r2SCAN+rVV10 predicts that the reaction O-[C3H9Si]* + HfCp2Cl2 → O-Hf(C5H5)2Cl* + [C3H9Si]Cl (HfCp2Cl2 = dichlorobis(cyclopentadienyl)hafnium) at a full inhibitor layer of (dimethylamino)trimethylsilane (bound by SiMe3(NMe2) + H* → SiC3H9* + C2H7N; 2.8 per nm²), less one molecule per cell, on amorphous SiO2 with 4.1 OH/nm² (surface cell area 1.45 nm²) (remark: one patch of a glass that a learned potential made; the slab has a lower form) has a transition-state Bader charge of the reacting O atom of -1.57 e, a transition-state Bader charge of the reacting Si atom of 2.85 e, a transition-state Bader charge of the reacting Hf atom of 2.28 e and a transition-state Bader charge of the reacting Cl atom of -0.69 e.